Simulation summary

(221)-oriented SmNi4Si surface [Cmmm], no spin; r²SCAN; E_vac − EF 3.82 eV
(130)-oriented NbTcO4 surface [Pbcn]; r²SCAN; E_vac − EF 4.71 eV
ZrOsP [P-62m], (20-21) surface; r²SCAN; E_vac − EF 4.01 eV
(11-20)-oriented TiTa6Fe6 surface [R-3m]; r²SCAN; E_vac − EF 4.20 eV